Calculated properties

According to PBE+D3(BJ), In4TeSeS2 (space group P3m1) (-1.5% biaxial strain in the (0001) plane) has a perpendicular strain ε⊥ along the (0001) normal of 1.167 %. According to DFT-r2SCAN, CdTe2Zn (space group P3m1, No. 156) (+2% equibiaxial strain in (0001)) has a perpendicular strain ε⊥ along the (0001) normal of -1.181 %. At the DFT-PBEsol level, CsLuS2 (space group P63/mmc) (+1.5% biaxial strain in the (0001) plane) shows a perpendicular strain ε⊥ along the (0001) normal of -0.812 %. At the DFT-PBE level, 3R-CuO2Rh (+2.4% equibiaxial strain in (0001)) shows a perpendicular strain ε⊥ along the (0001) normal of -1.781 %. At the PBE+D3(BJ) level, HfVPtTe6 (space group P3m1) (-0.75% biaxial strain in the (0001) plane) shows a perpendicular strain ε⊥ along the (0001) normal of 0.617 %. According to PBE+D3(BJ), Al4SSe3 (space group P3m1, No. 156) (+0.8% equibiaxial strain in (0001)) has a perpendicular strain ε⊥ along the (0001) normal of -0.437 %. At the PBE+D3(BJ) level, ZrTiS2Se2 (space group P3m1) (-1.5% biaxial strain in the (0001) plane) shows a perpendicular strain ε⊥ along the (0001) normal of 0.946 %. At the PBE+D3(BJ) level, ILuPTl (space group R3m, No. 160) (-1.2% equibiaxial strain in (0001)) shows a perpendicular strain ε⊥ along the (0001) normal of 0.898 %. According to rev-vdW-DF2, Ge2SbGaTe5 (space group P3m1) (-1.5% biaxial strain in the (0001) plane) has a perpendicular strain ε⊥ along the (0001) normal of 1.633 %. At the DFT-r2SCAN level, Ag3Cu4Al3 (space group P3m1) (+4.5% biaxial strain in the (0001) plane) shows a perpendicular strain ε⊥ along the (0001) normal of -3.859 %. At the PBE+D3(BJ) level, MoSSe (space group P-6m2, No. 187) (+1.6% equibiaxial strain in (0001)) shows a perpendicular strain ε⊥ along the (0001) normal of -0.574 %. At the DFT-r2SCAN level, HfN3VZr (space group P3m1, No. 156) (-1.6% equibiaxial strain in (0001)) (remark: doubtful) shows a perpendicular strain ε⊥ along the (0001) normal of 1.469 %. According to DFT-PBE, GeO4Si (space group P63, No. 173) (-1.5% equibiaxial strain in (0001)) has a perpendicular strain ε⊥ along the (0001) normal of 0.459 %. According to DFT-PBEsol, Cd3HgTe4 (space group P3m1, No. 156) (+1% equibiaxial strain in (0001)) has a perpendicular strain ε⊥ along the (0001) normal of -0.767 %. According to PBE+D3(BJ), 1T-hafnium diselenide (+2% equibiaxial strain in (0001)) has a perpendicular strain ε⊥ along the (0001) normal of -0.826 %. At the DFT-PBEsol level, GeSi (space group R-3m, No. 166) (+1.5% equibiaxial strain in (0001)) shows a perpendicular strain ε⊥ along the (0001) normal of -0.612 %. According to DFT-r2SCAN, BaO9Sr2Ti3 (space group P-3m1, No. 164) (+0.5% equibiaxial strain in (0001)) has a perpendicular strain ε⊥ along the (0001) normal of -0.284 %. At the DFT-PBEsol level, AlInO6Zn3 (space group R3m, No. 160) (-3% equibiaxial strain in (0001)) shows a perpendicular strain ε⊥ along the (0001) normal of 2.553 %. According to DFT-PBEsol, MoN2Zr (space group R-3m, No. 166) (+0.75% equibiaxial strain in (0001)) has a perpendicular strain ε⊥ along the (0001) normal of -0.820 %. According to DFT-PBEsol, N2TiZr (space group R-3m, No. 166) (+3% equibiaxial strain in (0001)) has a perpendicular strain ε⊥ along the (0001) normal of -2.398 %. At the DFT-PBE level, AlInSb2 (space group P3m1, No. 156) (+1.2% equibiaxial strain in (0001)) shows a perpendicular strain ε⊥ along the (0001) normal of -0.539 %. According to DFT-PBEsol, rhombohedral perovskite AlBiO3 (-1% equibiaxial strain in (0001)) has a perpendicular strain ε⊥ along the (0001) normal of 0.484 %. At the DFT-PBE level, La2FeAlO6 (space group R-3) (-0.75% biaxial strain in the (0001) plane) (remark: not the ground state) shows a perpendicular strain ε⊥ along the (0001) normal of 0.485 %. According to r²SCAN+D3(BJ), Ga2SSe (space group P63mc, No. 186) (-1% equibiaxial strain in (0001)) has a perpendicular strain ε⊥ along the (0001) normal of 0.451 %.